DFT results

When 15R-zinc monosulfide (R3m, No. 160) ((0001) biaxial strain, ε$_∥$ = +4.5%, ε$_⊥$ = 0) is calculated with Stillinger-Weber (force field), the strain energy E$_s$ is 39.54 meV per atom and the avg. in-plane stress (+ = tension) is 7.127 GPa.